Computed values

- Cs₂Co₂Zn₄O₇ in P4₂/mnm: PBE+U a 11.16 Å, unit-cell parameter c 3.511 Å
- HfZrSnS₆ in P3m1, (0001) plane strained biaxially by +1%: PBE+D3(BJ) a 3.668 Å, unit-cell parameter c 17.19 Å, D_calc 4.815 g/cc, ⟨dNN⟩ 2.565 Å, minimum first-shell coordination distance d_min of Zr 2.564 Å, largest Zr–ligand distance in the first coordination shell 2.565 Å
- YIn₂GaO₆ in R3, +1% strain applied along the [1-100] axis: PBE a 5.533 Å, unit-cell parameter c 14.52 Å, D_calc 6.313 g/cc, ⟨dNN⟩ 2.083 Å, minimum first-shell coordination distance d_min of Ga 1.974 Å, largest Ga–ligand distance in the first coordination shell 2.154 Å
- Si₈C₇Ge in Pm: PBEsol a 5.533 Å, lattice parameter b 3.134 Å, unit-cell parameter c 10.50 Å, D_calc 3.478 g/cc, ⟨dNN⟩ 1.913 Å, β angle of the conventional unit cell 90.13 °